Computed values

A substitutional carbon impurity at the phosphorus site (CP) (site 1 of 3) in In$_{7}$N$_{3}$P$_{3}$As (#8) (1 out of 6) was studied in r2SCAN, where its lattice constant a equals 12.92 Å, its lattice constant b equals 3.802 Å, its lattice constant c equals 11.73 Å, its mean distance from the doped site to its 4 nearest neighbours equals 2.219 Å and its change in volume per atom equals -3.194 %.
Fe substituting for Co (site 1 of 2) in MoCo3 (I4/mmm) (16.7% Fe) was studied in r2SCAN, where its lattice constant a equals 3.638 Å, its lattice constant c equals 7.031 Å, its mean distance from the doped site to its 12 nearest neighbours equals 2.548 Å and its change in volume per atom equals 1.399 %.
Sc$_{6}$Al$_{2}$PO$_{11}$ (#1) (closely spaced dopants) was studied in HSE06, where its lattice constant a equals 8.628 Å, its lattice constant b equals 8.801 Å, its lattice constant c equals 8.599 Å and its shortest distance between the two P atoms equals 2.177 Å.
Within r2SCAN, a substitutional oxygen impurity at the carbon site (OC) (site 2 of 8) in TaNbC$_{2}$ (#160) (doped with 12.5% oxygen) is found to have a lattice constant a of 3.155 Å, a lattice constant c of 62.71 Å, a mean distance from the doped site to its 6 nearest neighbours of 2.389 Å and a change in volume per atom of 0.750 %.
Within r2SCAN+rVV10, a substitutional phosphorus impurity at the sulfur site (PS) (site 6 of 7) in GeSb$_{4}$S$_{7}$ (#11) (1 out of 28) is found to have a lattice constant a of 11.38 Å, a lattice constant b of 3.798 Å, a lattice constant c of 13.96 Å, a mean distance from the doped site to its 3 nearest neighbours of 2.481 Å and a change in volume per atom of -0.073 %.
A substitutional arsenic impurity at the nitrogen site (AsN) (site 1 of 3) in Y$_{2}$Sc$_{3}$InN$_{6}$ (#5) (1 out of 18) was studied in r2SCAN, where its lattice constant a equals 5.798 Å, its lattice constant b equals 10.07 Å, its lattice constant c equals 5.770 Å, its mean distance from the doped site to its 6 nearest neighbours equals 2.548 Å and its change in volume per atom equals 4.470 %.
Within r2SCAN, CuNi$_{5}$Te$_{8}$ (#119) is found to have a lattice constant a of 7.588 Å and a lattice constant c of 10.73 Å.
Mn2CoPtNi8 (P2/m) was studied in r2SCAN, where its lattice constant a equals 5.079 Å, its lattice constant b equals 3.571 Å, its lattice constant c equals 8.012 Å and its β of the conventional cell equals 108.2 °.
A substitutional arsenic impurity at the indium site (AsIn) (6-fold site) in Pd$_{2}$In$_{3}$ (#164) (1 out of 18) was studied in r2SCAN, where its lattice constant a equals 4.540 Å, its lattice constant c equals 5.564 Å, its mean distance from the doped site to its 6 nearest neighbours equals 2.696 Å and its change in volume per atom equals -0.524 %.
CdGa4Bi4S (Cm) was studied in PBEsol, where its lattice constant a equals 7.669 Å, its lattice constant b equals 4.429 Å and its lattice constant c equals 18.05 Å.
Zn substituting for Au in Sc3CoAu2 (P4/mmm) (12.5% Zn) was studied in PBEsol, where its lattice constant a equals 3.222 Å, its lattice constant c equals 10.05 Å, its mean distance from the doped site to its 14 nearest neighbours equals 3.045 Å and its change in volume per atom equals -0.560 %.
A substitutional selenium impurity at the tellurium site (SeTe) (site 6 of 6) in BiIn$_{2}$SbTe$_{6}$ (#8) (1 out of 18) was studied in rVV10, where its lattice constant a equals 7.619 Å, its lattice constant b equals 4.389 Å, its lattice constant c equals 20.18 Å, its mean distance from the doped site to its 3 nearest neighbours equals 2.776 Å and its change in volume per atom equals -1.050 %.